Simulation summary

| crystal | space group | case | theory | remark | result |
|---|---|---|---|---|---|
| surface reaction CH3C(C)CC(CH3)CHO(ads) + O(ads) → CH3C(C)CC(CH3)CO(ads) + OH(ads) on Ru(10-11) | - | - | optB88-vdW//rev-vdW-DF2 | not checked against measurements | ΔEr (each adsorbed species calculated separately) 0.07 eV |
| Ti2N (dititanium nitride) | P4_2/mnm, No. 136 | interstitial cobalt atom | PBEsol on r2SCAN geometries | not checked against measurements | Co defect formation energy (reference: elemental bulk Co) 2.68 eV |